First-principles data

Crystal  Space group  Theory  Volume per atom [Å^3/atom]
TaCrC  P4/mmm  r2SCAN meta-GGA  11.8
Pt2CrTiO6  Pm  r2SCAN+U  10.8
GeMn₃N  Cmcm  r2SCAN meta-GGA  12.9
Br₃HMn₄Te₂  P2₁  r2SCAN+rVV10  26.1
H₇LuMgTi  R-3m  r2SCAN+rVV10  8.2
Al₆O₁₂W  R32  HSE06 hybrid DFT  8.8
AsIrO₅  Pnma  r2SCAN+rVV10  12.5
Mg5Se3S2  Cmc21  r2SCAN meta-GGA  24.8
AgCuF₃  P-1  r2SCAN+U  12.4
Ga₂SSe₂  Cc  r2SCAN+rVV10  23.7
CaMgO₂  C2/m  r2SCAN+rVV10  11.5
Co₂Ga₂Rh  I4/mmm  r2SCAN+rVV10  12.4
La3MoO6  P-1  r2SCAN meta-GGA  16.9
HfLaNbO₅  P3  r2SCAN meta-GGA  14.3
Ge₃N₄Y₂  Pma2  r2SCAN meta-GGA  14.9
Cu2RuTe3  Cm  r2SCAN+rVV10  20.5